Calculated properties

trigonal Ga2 In2 N1 Sb3 (P3m1), in the In₂Al₂NSb₃ lattice; SCAN+rVV10; density of states within about 0.2 eV of the Fermi energy: 0.160 states/eV per atom
monoclinic La4 S4 Se1 Te1 (C2/m); r2SCAN+D4+SOC; heat of formation: -2.37 eV/atom